Computed values

Task: estimate the r2SCAN meta-GGA result for Ga2IrO6 (No. 136).
Answer: computed band gap 0.0 eV

Task: estimate the r2SCAN+rVV10 result for Al2O2(CO3) (P21).
Answer: volume 11 Å³ per atom

Task: estimate the r2SCAN+rVV10 result for Hg4ThSe7 (C2).
Answer: volume 30 Å³ per atom

Task: estimate the r2SCAN meta-GGA result for the (101) facet of YPaOs (No. 62).
Answer: work function 3.3 eV